First-principles data

- VMnNi2 (space group I4/mmm, no. 139): r2SCAN+rVV10 (remark: doubtful) formation energy -0.2 eV per atom
- MgHg5Se2Te4 (space group P3m1, no. 156): PET-OMat-S (machine-learned potential) formation energy -0.3 eV per atom
- In3GaAs3Bi (space group Cm, no. 8): DFT-PBEsol formation energy -0.1 eV per atom
- SrRhIrGe2 (space group I-4m2, no. 119): PET-MAD-S 1.6 (machine-learned potential) formation energy -0.8 eV per atom
- Zr2PdMn3Al2 (space group P3m1, no. 156), FM ordering: DFT-HSE06 formation energy -0.3 eV per atom
- Gd2CN2O2 (space group P-3m1, no. 164): SevenNet-l3i5 (machine-learned potential) formation energy -2.2 eV per atom
- In5As4Sb (space group R-3m): DFT-PBEsol formation energy 0.0 eV per atom
- ZrMoSi2C4 (space group P3m1, no. 156), P3m1-ordered, unlike-pair fraction 30%: DFT-r2SCAN formation energy 0.1 eV per atom
- LaBiS (space group P4/nmm): vdW-DF3-opt2 (remark: doubtful: it includes the strain energy of another functional's geometry) formation energy -1.6 eV per atom
- AgCd2GaSe4 (space group Pm, no. 6): DFT-r2SCAN formation energy -0.6 eV per atom
- Ga2InPAs2 (space group P3m1): DFT (LDA) (remark: doubtful: it includes the strain energy of another functional's geometry) formation energy -0.3 eV per atom
- TiMnIrRu (space group P4_2/mmc, no. 131): MS1 formation energy -0.6 eV per atom
- Mn2Pt5Co (space group P3m1, no. 156): DFT-PBEsol formation energy 0.0 eV per atom
- HgReF6 (space group R-3): DFT-PBEsol formation energy -1.8 eV per atom
- BiAs7Se12 (space group Pm): r2SCAN+D3(BJ)+SOC (remark: doubtful: it includes the strain energy of another functional's geometry) formation energy -0.1 eV per atom
- Mn3STe2 (space group Imm2): DFT-r2SCAN (remark: not the ground state) formation energy -0.7 eV per atom
- TiFeSn (space group P63/mmc): DFT-PBEsol formation energy -0.2 eV per atom
- Sn5Ge10Pb (space group P3m1): DFT-r2SCAN formation energy 0.1 eV per atom
- TaSn3Se8 (space group P-3m1, no. 164): OFR2 (remark: doubtful: it includes the strain energy of another functional's geometry) formation energy -0.5 eV per atom
- BaSrSnO4 (space group Cmcm, no. 63): vdW-DF2 (remark: doubtful: it includes the strain energy of another functional's geometry) formation energy -2.6 eV per atom
- B2AsSb (space group R3m, no. 160): PET-MAD-S 1.6 (machine-learned potential) formation energy 0.2 eV per atom
- Fe3Pt2PdNi6 (space group Pmm2, no. 25): DFT (LDA) (remark: doubtful: it includes the strain energy of another functional's geometry) formation energy -0.1 eV per atom
- PdFe8Pt3 (space group P2/m, no. 10): DFT-r2SCAN formation energy -0.2 eV per atom
- ordered Ga2.5Al0.5NSb2 (space group P3m1, no. 156): DFT-HSE06 (remark: doubtful: it includes the strain energy of another functional's geometry) formation energy 0.1 eV per atom
- Pd2AgS4 (space group P2/m, no. 10): MACE-MPA-0 (machine-learned potential) formation energy -0.2 eV per atom
- Sr2In6Cd (space group P-3m1, no. 164): DFT-HSE06 formation energy -0.4 eV per atom
- TiCo6Pt5 (space group Cmmm): rVV10 (remark: doubtful: it includes the strain energy of another functional's geometry) formation energy -0.2 eV per atom
- UNi2Si2 (space group P4/nmm, no. 129): DFT-r2SCAN (remark: doubtful) formation energy -0.7 eV per atom
- UFeGa5 (space group P4/mmm): DFT-PBEsol formation energy -0.3 eV per atom
- TiPtNiZn (space group I-4m2, no. 119): WC formation energy -0.6 eV per atom
- GaNbF8 (space group Cmmm, no. 65): rev-vdW-DF2 formation energy -2.9 eV per atom
- 2H-barium nickelate: WC formation energy -1.9 eV per atom